When MoTaS4 [#187] (under uniaxial strain of -1.5% in the [0001] direction, other dimensions fixed) is calculated with PBEsol+DMFT, the largest long-lived d-shell local moment in the paramagnetic state is 0.000 μ_B, the instantaneous d-shell moment (maximum over sites) is 1.740 μ_B and the mass enhancement factor is 1.006.

We ran DFT-r2SCAN on NbCr3C4 [Pm-3m] (-1% biaxial strain in the (001) plane) and found that its electronic density of states near the Fermi level (within about 0.2 eV) is 0.541 states/eV per atom, its spin polarisation near the Fermi level is 78.05 % and its maximum atom-resolved spin moment is 2.125 μ_B.

We ran DFT-PBEsol on KPdF6 [#166] (-1.2% uniaxial deformation along [1-100]) and found that its electronic density of states near the Fermi level (within about 0.2 eV) is 1.146 states/eV per atom, its strain energy Es is 0.349 meV/atom and its uniaxial normal stress (compression negative) is -0.391 GPa.

We ran SOGGA on Lu2AsO2 [#139] and found that its average volume per atom is 16.6 A^3/atom.